Compound & System & Method & Remark & Core-level N 1s binding energy (from the vacuum level of the adsorbate-free surface, calibrated to one measured line) [eV] & Core-level N 1s binding-energy shift (relative to the substrate's own line) [eV] & Initial-state part of the N 1s shift (relative to the substrate's own line) [eV] & Final-state (screening) part of the N 1s shift (relative to the substrate's own line) [eV] \\
\hline
pristine β-Si3N4(0001) & N atom (bonded to 2 C and Si, and to Si of the surface; one of 2 alike) of intact adsorbed SiMe2(NMe2)2, adsorbate coverage of 0.67 per nm² & r²SCAN ΔSCF on r²SCAN+rVV10 geometries & its lab check passed, but had no case like this; the surface is metastable, as it has a lower form; at best metastable, as a reacted form is lower & 405.75 & 3.12 & 2.93 & 0.19 \\